Computed values

[HSE12s] Bi2Ge3S3Te3 (R3m): calculated VBM–CBM gap = 0.00 eV
[HSE] SrPb2Te3 (P-3m1): calculated VBM–CBM gap = 1.72 eV